Simulation summary

monoclinic NbSeCl<sub>3</sub> in P2/c, niobium-site vacancy (VNb) by HSE06 -> (0/-) CTL above the VBM 0.83 eV, (0/-) CTL below the CBM 0.98 eV, (-/2-) CTL above the VBM 1.77 eV, (-/2-) CTL below the CBM 0.04 eV
orthorhombic SrTiO<sub>3</sub> in Imma, neodymium dopant on a strontium site (NdSr) by HSE06 (remark: By its imaginary polar vibration the perfect crystal would distort at 0 K, and these numbers are for the undistorted form; 4f levels left out) -> (+/0) CTL above the VBM 3.38 eV, (+/0) CTL below the CBM 0.00 eV
rhombohedral Ir<sub>2</sub>CuAl<sub>4</sub> in R-3m, neutral iridium-site vacancy (VIr), Ir-rich regime by r2SCAN -> ΔE<sub>f</sub> without atomic relaxation 3.23 eV, variation of the total magnetic moment 0.0 Bohr magnetons
Ba2Cu2Al in R-3m by r2SCAN+rVV10 -> out-of-plane distance between a layer's outermost nuclei 5.25 Å, monolayer strain on release from the crystal 1.0 %, bulk layer spacing d 9.49 Å, closest atomic contact between neighboring layers 4.08 Å
tetragonal BaSr<sub>2</sub>GaO<sub>4</sub>F in I4/mcm, neutral strontium-site vacancy (VSr), Sr-rich regime by r2SCAN -> ΔE<sub>f</sub> without atomic relaxation 9.75 eV, variation of the total magnetic moment 2 Bohr magnetons
rhombohedral LiSr<sub>3</sub>RuO<sub>6</sub> in R-3c, (10-11)-oriented surface, a half-occupied layer of LiSr termination above O, from the bulk band edges by r2SCAN -> ionization potential (IP) 4.31 eV
MnCo2 in Cmcm, (001) surface, ending in MnCo2 over MnCo2 by r2SCAN -> vacuum work function 4.49 eV
La5O2NS4 in C2/m, La vacancy, site 4i at 0.27 0 0.21, in the growth that favours it most by r2SCAN with HSE06 band edges (remark: further charges may be stable) -> formation energy (E<sub>F</sub> = E<sub>g</sub>/2) 3.94 eV
MnCoP in Pnma, dilute Al solute by r2SCAN (remark: it replaces P; with a chemical potential of -1.55 eV for the replaced atom) -> E<sub>sol</sub> relative to the pure solute element 0.10 eV
monoclinic NiPt in C2/m, (2 0 -1)-oriented surface, Ni termination above Pt by r2SCAN -> local moment on the nickel atoms nearest the surface 1.10 Bohr magnetons, local moment on the platinum atoms nearest the surface 0.39 Bohr magnetons
tetragonal MgHg<sub>2</sub>CdTe<sub>4</sub> in I-42m, tellurium-site vacancy (VTe), at the defect's most favorable μ limit by r2SCAN+rVV10 with HSE06 band edges -> formation energy (charge +2, Fermi level at VBM) 0.60 eV, formation energy (charge 0, Fermi level at VBM) 1.80 eV, formation energy (charge -1, Fermi level at VBM) 2.95 eV, formation energy (charge -2, Fermi level at VBM) 3.50 eV
hexagonal LaCo<sub>3</sub>Ga<sub>2</sub> in P6/mmm, (10-10)-oriented surface, a half-occupied layer of Co termination above Co by r2SCAN -> out-of-plane displacement of outer cobalt atoms (positive away from the slab centre) -0.30 Å
monoclinic HfO2 in P21/c, Si on Hf's site next to interstitial Cu by r2SCAN -> pairing energy (Si<sub>Hf</sub><sup>+</sup> + Cu<sub>i</sub><sup>2+</sup> -> (Si<sub>Hf</sub>–Cu<sub>i</sub>)<sup>3+</sup>, energy cost of separating the pair) 1.38 eV, pairing energy (Si<sub>Hf</sub><sup>0</sup> + Cu<sub>i</sub><sup>2+</sup> -> (Si<sub>Hf</sub>–Cu<sub>i</sub>)<sup>2+</sup>, energy cost of separating the pair) 1.11 eV, pairing energy (Si<sub>Hf</sub><sup>0</sup> + Cu<sub>i</sub><sup>+</sup> -> (Si<sub>Hf</sub>–Cu<sub>i</sub>)<sup>+</sup>, energy cost of separating the pair) 1.03 eV, pairing energy (Si<sub>Hf</sub><sup>-</sup> + Cu<sub>i</sub><sup>+</sup> -> (Si<sub>Hf</sub>–Cu<sub>i</sub>)<sup>0</sup>, energy cost of separating the pair) 1.63 eV
tetragonal PbTiO<sub>3</sub>, chlorine dopant on an oxygen site (ClO), 1b site (0.5, 0.5, 0.84) by r2SCAN with HSE06 band edges (remark: further charges may be stable) -> (+/0) CTL above the VBM 2.60 eV, (+/0) CTL below the CBM 0.46 eV
Ba2ZnMoO6 in Fm-3m, Ba vacancy by HSE06 (remark: further charges may be stable) -> (3+/2+) CTL above the VBM 0.91 eV, (3+/2+) CTL below the CBM 2.72 eV, (2+/2-) CTL above the VBM 1.27 eV, (2+/2-) CTL below the CBM 2.36 eV
brannerite-type CdV<sub>2</sub>O<sub>6</sub> in C2/m, chlorine dopant on an oxygen site (Cl<sub>O</sub>), Wyckoff position 4i (0.33, 0, 0.87) by r2SCAN with HSE06 band edges (remark: further charges may be stable) -> PL band width W(300 K) for hole capture by the 0 state 0.47 eV